Simulation summary

Within PET-MAD-S 1.6 (machine-learned potential), KHgCl3 (#221) is found to have a heat of formation of -1.34 eV per atom. In the lab, KHgCl3 (phase not stated) shows a formation enthalpy of -671.1 kJ/mol. GeHfO3 (R3m) was studied in rSCAN, where its heat of formation equals -2.67 eV per atom. Within r²SCAN, HoNi3B2 (#191) (remark: not the ground state) is found to have a heat of formation of -0.43 eV per atom. HfTi2Ni4Sb4 (#40) was studied in HSE, where its heat of formation equals -0.70 eV per atom. Ru5Ni2Ge4 (P3m1) was studied in GGA-PBEsol, where its heat of formation equals -0.10 eV per atom. Within r²SCAN+D3(BJ), MgAs4O8 (#2) is found to have a heat of formation of -1.41 eV per atom. ordered Zr2Co2Al0.5In0.5 (#12) was studied in MACE-MPA-0 (machine-learned potential), where its heat of formation equals -0.38 eV per atom. ordered ReS1.25Se0.5Te0.25 (#156) was studied in LDA (remark: doubtful: it includes the strain energy of another functional's geometry), where its heat of formation equals -0.28 eV per atom.